r²SCAN+rVV10 run on film of niobium(110) on potassium bromide (001) finished: interfacial separation = 2.30 Å
r²SCAN+rVV10 run on hexagonal chromium antimonide (10-10) on a cubic FeCo(110) substrate finished: W_sep = 2.73 J/m², smallest cross-interface atomic separation = 2.51 Å, contact potential difference (CPD) = 0.06 eV
r2SCAN meta-GGA run on Ir on Ge(001) finished: interface energy per unit area = 0.18 J/m²
HSE06 hybrid DFT run on substitutional In on the Si site at the C49-TiSi2(131)/Si(111) interface, at a coverage of 1.3 × 10¹⁴ atoms cm⁻² (remark: a nearly equal site gives another shift; an idealized interface; the same calculation in r2SCAN failed its lab check) finished: barrier height for electrons (ΦB,n) = 0.57 eV, ΦBp = 0.58 eV